a-LaGeTeOx (La:Ge:Te = 36:9:55) by r²SCAN+rVV10 (remark: a learned potential made the glass) -> electronic dielectric constant 4.01, static dielectric constant 16.6